Simulation summary

Formula, Functional, Remark, Nearest-neighbour Zn_ads–Mo_surf distance [angstrom], Nearest-neighbour C_ads–Mo_surf distance [angstrom], Nearest-neighbour H_ads–Mo_surf distance [angstrom], Nearest-neighbour F_ads–Mo_surf distance [angstrom], d_Zn–C of the adsorbed species [angstrom], Longest intra-adsorbate C-H bond length [angstrom]
Zn(C2H5)F adsorbed on the Mo(110) surface, rev-vdW-DF2, "some starts fell apart, so it may be short-lived", 2.62, 2.41, 2.12, 2.03, 2.27, 1.14